crystal & case & functional & remark & stable charge with the Fermi level at the VBM of GaN [e] & stable charge with the Fermi level at the CBM of GaN [e] \\
\hline
gallium vacancy in the vicinity of the interface between a pseudomorphic Al0.5Ga0.5N layer and GaN(0001) & 1.6 Å deep on the Al0.5Ga0.5N side of interface 1 with Ga-polar (0001) GaN, 4 N neighbours & TASK & one site in one model; shallow levels aren't counted & 0.00 & -3 \\